At the HSE06, as a correction to r2SCAN+rVV10 level, a (001)-oriented scheelite-type BaWO4 surface in I41/a, no. 88 shows an ionisation potential at the HSE06 level of 8.09 eV and a HSE06 electron affinity of 1.77 eV.

At the r²SCAN level, triclinic Ba11Bi9O30 in P-1, no. 2 shows a mass per unit volume of 7.67 g/cc, a decomposition energy ΔE_d (compound minus competing phases) of 3 meV/atom, an atomisation energy per atom of 4.60 eV per atom and an electronic DOS g(E_F) of 0.14 per eV per atom.

According to r²SCAN, trigonal Cr2UO6 in P-31m, no. 162 has an incompressibility of 221 GPa.

At the r²SCAN level, the (01-12) surface of Bi15Sc16HfS48 in R3 (remark: may be polar) shows a surface energy σ of 0.39 J/m².

According to r²SCAN, triclinic Mg4GeN4 in P-1, no. 2 has a ΔE_f of -0.82 eV per atom.

At the HSE level, orthorhombic MgTiN2 in Pnma, no. 62 shows a computed E_g of 1.65 eV.

At the r²SCAN level, a (110)-oriented cubic SrMg3O4 surface in Pm-3m, no. 221 (remark: perhaps lowered by a distortion) shows a surface energy σ of 1.19 J/m².

According to r2SCAN+rVV10, a (0001)-oriented hexagonal SiAs surface in P63/mmc, no. 194 has a surface energy σ of 0.14 J/m².

At the r²SCAN level, orthorhombic Sc2SbS in Pnma, no. 62 shows a mass per unit volume of 4.58 g/cc, a decomposition energy ΔE_d (compound minus competing phases) of -9 meV/atom, an atomisation energy per atom of 5.02 eV per atom and an electronic DOS g(E_F) of 0.36 per eV per atom.

At the RPBE level, a (301)-oriented tetragonal CrRh4Pt4 surface in I4/mmm, no. 139 shows a hydrogen adsorption energy calculated with the RPBE functional of -0.47 eV, a DFT-RPBE CO adsorption energy of -1.795 eV and a H adsorption energy minus CO adsorption energy (RPBE) of 1.32 eV.

According to r²SCAN, a neutral Ge vacancy in Ho3GeSi4 in P-62c (Ge-rich) has a formation energy E_f of 1.37 eV.

According to r2SCAN+rVV10, NaErP2S6 in P-1 has a mass per unit volume of 3.39 g/cc and a decomposition energy ΔE_d (compound minus competing phases) of -39 meV/atom.